crystal  space group  case  method  remark  result
tetragonal Mn₂Co₄AlGe  P4/mmm, No. 123  under uniaxial strain of -1.5% in the [001] direction  DFT-PBEsol  -  density of states within about 0.2 eV of the Fermi level 0.401 states/eV per atom; spin polarisation near the Fermi level 94.84 %; largest spin moment on one atom 2.718 μB; energy relative to the unstrained cell 1.430 meV/atom; uniaxial stress, positive in tension -2.514 GPa
V5W3Pd4  Imm2  -  PET-OMat-S (machine-learned potential)  -  lowest optical phonon at the zone centre (negative if imaginary) 59.32 cm⁻¹
orthorhombic MnRu₃  Pmmn, No. 59  at the lattice parameters of MnFe₃  DFT-PBEsol  doubtful  density of states within about 0.2 eV of the Fermi level 0.683 states/eV per atom
rhombohedral ordered Mg₀.₄Zn₀.₆S₀.₄Te₀.₆  R3m, No. 160  under uniaxial strain of -2% in the [11̄00] direction  PET-MAD-S 1.6 (machine-learned potential)  -  volume 26.2 Å³/atom
Hf3Ru4Zn  R-3m  +2% biaxial strain in the (0001) plane  DFT-PBEsol  -  density of states within about 0.2 eV of the Fermi level 0.471 states/eV per atom; energy relative to the unstrained cell 13.44 meV/atom; mean in-plane stress, positive in tension 6.798 GPa
Ag2UO4  Cmmm  -  MS-PBEl  -  volume 17.2 Å³/atom
AlMo  R-3m  -  PBEsol+SOC  -  volume 15.3 Å³/atom
tetragonal CaTiO3  I4/mcm  -1.5% uniaxial strain along [001]  SCAN  -  hole mass (harmonic mean over directions) 1.887 m_e; energy relative to the unstrained cell 3.096 meV/atom; uniaxial stress, positive in tension -5.447 GPa
cubic MoMnAs  P4̄3m, No. 215  uniaxial ε_[110] = +1.5%, ε_⊥ = 0  DFT-r2SCAN  -  calculated band gap 0.00 eV
triclinic LiSn₂Cl₅  P1, No. 1  -  DFT-PBEsol  -  lattice constant a 5.539 Å; lattice constant b 6.504 Å; lattice constant c 6.786 Å; density 3.276 g/cm³; mean distance to the nearest neighbour 2.548 Å; shortest distance from Cl to its first shell of neighbours 2.466 Å
Ni3CuInBi  P3m1  -  M06-SX  -  density of states within about 0.2 eV of the Fermi level 0.250 states/eV per atom
trigonal In₃NAs₂  P3m1, No. 156  at 2 gigapascals  DFT-PBEsol  -  volume 22.9 Å³/atom